First-principles data

V$_4$CN$_3$ [Cmmm] by PBEsol -> energy of formation -1.0 eV/atom
AlBN$_2$ [Cm] by LDA (remark: doubtful: it includes the strain energy of another functional's geometry) -> energy of formation -1.2 eV/atom
MoN (molybdenum mononitride) [P6$_3$/mmc] by PBEsol (remark: doubtful: it includes the strain energy of another functional's geometry) -> energy of formation -0.6 eV/atom; vs lab value: MoN (phase not stated): formation enthalpy = -17 kcal/mol
GeInSb$_3$Te$_7$ [P3m1] by r2SCAN (remark: doubtful: it includes the strain energy of another functional's geometry) -> energy of formation -0.2 eV/atom
CuGeSe$_2$ [P4mm] by rVV10 -> energy of formation 0.0 eV/atom; vs lab value: CuGeSe2 (phase not stated): formation enthalpy = -129 kJ/mol (298 K, EMF)
HfTiCN [R3m] by rev-vdW-DF2 (remark: doubtful: it includes the strain energy of another functional's geometry) -> energy of formation -1.5 eV/atom
AlLiCs$_2$I$_6$ [P4/mmm] by r2SCAN (remark: doubtful: it includes the strain energy of another functional's geometry) -> energy of formation -1.4 eV/atom
NdCrO3 [Pm-3m] by SCAN (remark: doubtful: it includes the strain energy of another functional's geometry) -> energy of formation -3.1 eV/atom
SnPbAg [Fmmm] by r2SCAN -> energy of formation 0.1 eV/atom
AlB$_2$N$_3$ [P3m1] by r2SCAN (remark: doubtful: it includes the strain energy of another functional's geometry) -> energy of formation -0.7 eV/atom
Sn$_2$NiCu$_5$ [Pmm2] by PBE -> energy of formation 0.0 eV/atom
ordered Zr$_{0.25}$Ti$_{0.75}$N [Cmmm] by revPBE (remark: doubtful: it includes the strain energy of another functional's geometry) -> energy of formation -1.8 eV/atom